DFT results

Task: estimate the PBEsol ΔSCF on r²SCAN+rVV10 geometries result for a Sn atom (bonded to 4 N, and to N of the surface) of intact adsorbed Sn(NMe2)4 on TaN(100) (cubic, clean, distorted) (coverage 0.65 × 10¹⁴ cm⁻²) (remark: not checked against measurements; the thin slab distorts; the surface is metastable, as it has a lower form; the slab is probably too thin, so it may be 0.4 eV off; at best metastable, as a reacted form is lower).
Answer: core-level Sn 3d5/2 binding-energy shift (relative to Sn bonded to 4 N in gaseous Sn(NMe2)4, after adding the adsorbate-free surface's work function) -1.40 eV